Simulation summary

Task: estimate the MACE-MPA-0+D3(BJ) (machine-learned potential) result for La2AlGaO6 (space group R-3) (remark: doubtful: the cell and its end members may not have kept one structure).
Answer: ΔE_mix vs. R-3c LaGaO3 and R-3c LaAlO3 3.217 meV atom⁻¹

Q: What does PBEsol give for W5Mo (010) (space group Cmmm) (4.5 Å thin film)?
A: The workfunction is 4.67 eV.

Q: What does PBEsol give for the (110) surface of EuB6 (space group Pm-3m) (14.6 Å film)?
A: The nearest-neighbor distance averaged over all atoms is 1.848 Å, the extent of the slab's atomic coordinates along the surface normal is 13.41 Å and the minimum atomic pair distance r_min is 1.633 Å.

Q: What does PBEsol give for Sn replacing Sb in Al3As2Sb (space group Imm2) (1/5 substitution)?
A: The cell parameter a is 4.057 Å, the lattice constant b is 12.44 Å, the lattice parameter c is 5.915 Å, the mean dopant–neighbour distance over the 4 closest atoms is 2.632 Å and the relative change in mean atomic volume is 0.015 %.

Task: estimate the r²SCAN+rVV10 result for the (11-20) surface of ZnHgTe2 (space group R3m) (4.5 Å film).
Answer: electron affinity χ 3.63 eV

Task: estimate the PBEsol result for ThBi2 (space group P4/nmm).
Answer: heat of formation -0.57 eV atom⁻¹

Q: What does PBEsol+D3(BJ) give for neutral Se on the Sb site (site 2 of 4) in Sb6SeTe8 (space group Cm) (30-atom supercell, referenced to the pure elements) (remark: doubtful: it includes the strain energy of another functional's geometry)?
A: The formation energy is 1.35 eV.

Task: estimate the PBEsol result for SnBi (001) (space group Cmce) (6.5 Å thin film).
Answer: workfunction 3.94 eV